First-principles data

r²SCAN with HSE06 band edges gives the O vacancy in rhombohedral In3GaO6 (space group R-3) (18f site at (0.02, 0.2, 0.4)) (remark: further charges may be stable) an unpaired-electron count n_unp at a net charge of +2 of 0.00, an unpaired-electron count n_unp at a net charge of +1 of 1 and an unpaired-electron count n_unp at a net charge of 0 of 0.00.